Task: estimate the WC result for MnBi2S4 (C2/m) (spins ferromagnetic).
Answer: magnetic moment 0.7 μB per atom

Q: What does vdW-DF2 give for CdCrI6Tl (No. 149)?
A: The magnetic moment is 0.3 μB per atom.

Q: What does DFT-r2SCAN give for Cr3Fe5 (Cmmm) (-1% biaxial strain in the (001) plane) (remark: doubtful)?
A: The magnetic moment is 0.7 μB per atom.

Q: What does PBEsol+SOC give for KO2Sm (No. 166)?
A: The magnetic moment is 1.2 μB per atom.